[r²SCAN+rVV10] 2H-MoSe2 (space group P63/mmc), interstitial Ta: minimum Ta–Se interatomic distance in charge state +2 = 2.58 angstrom, minimum Ta–Se interatomic distance in charge state -1 = 2.32 angstrom
[r²SCAN+rVV10] orthorhombic GeAsSe (space group Pnna, orthorhombic), interstitial Ta atom (remark: this charge state isn't settled): minimum Ta–Se interatomic distance in charge state +4 = 2.41 angstrom, minimum Ta–Ge interatomic distance in charge state +2 = 2.50 angstrom, minimum Ta–Ge interatomic distance in charge state +1 = 2.51 angstrom, minimum Ta–Se interatomic distance in charge state 0 = 2.46 angstrom, minimum Ta–Se interatomic distance in charge state -1 = 2.49 angstrom, minimum Ta–Se interatomic distance in charge state -3 = 2.35 angstrom
[HSE06] monoclinic As2Se3 (space group P21/c), interstitial Ta: minimum Ta–Se interatomic distance in charge state +4 = 2.42 angstrom, minimum Ta–Se interatomic distance in charge state +1 = 2.42 angstrom, minimum Ta–Se interatomic distance in charge state -1 = 2.46 angstrom
[DD-RSH-CAM] cristobalite-like germanium diselenide (space group I-42d, tetragonal), Ta atom occupying a Ge lattice site: minimum Ta–Se interatomic distance in charge state +1 = 2.40 angstrom, Ta off-site displacement, q = +1 = 0.02 angstrom, minimum Ta–Se interatomic distance in charge state 0 = 2.42 angstrom, Ta off-site displacement, q = 0 = 0.01 angstrom, minimum Ta–Se interatomic distance in charge state -2 = 2.45 angstrom, Ta off-site displacement, q = -2 = 0.40 angstrom
[r²SCAN+rVV10] wurtzite CdSe (space group P63mc), Ta on Cd's site: minimum Ta–Se interatomic distance in charge state +1 = 2.54 angstrom, Ta off-site displacement, q = +1 = 0.03 angstrom
[DD-RSH-CAM] sphalerite zinc selenide, interstitial Ta atom: minimum Ta–Se interatomic distance in charge state +3 = 2.68 angstrom, minimum Ta–Zn interatomic distance in charge state +2 = 2.74 angstrom, minimum Ta–Zn interatomic distance in charge state +1 = 2.54 angstrom
[r²SCAN+rVV10] alpha-germanium selenide, interstitial Ta atom (remark: this charge state isn't settled): minimum Ta–Se interatomic distance in charge state +4 = 2.52 angstrom, minimum Ta–Se interatomic distance in charge state +3 = 2.38 angstrom, minimum Ta–Se interatomic distance in charge state +2 = 2.42 angstrom, minimum Ta–Se interatomic distance in charge state +1 = 2.46 angstrom, minimum Ta–Se interatomic distance in charge state -1 = 2.48 angstrom